{"formula": "amorphous SiO2 with 4.1 OH per nm²", "case": "C atom (in C4H10AlO; bonded to 3 H and C; one of 2 alike) of reacted AlMe2(OiPr) (split into C4H10AlO (on O) and CH3 (on Si)), coverage 0.69 per nm²", "xc": "PBEsol ΔSCF on r²SCAN+rVV10 geometries", "remark": "its lab check passed, but had no case like this; one small patch, and a learned potential made the glass; the surface is metastable, as it has a lower form; other products may be lower", "binding energy E_b of the carbon 1s level with respect to the vacuum level of the surface without adsorbates (calibrated to one measured line) [eV]": 290.29}